Simulation summary

- PtNiGeSi (Pm, #6): PBE mean distance from the Ni site to its 10 nearest neighbours 2.595 Å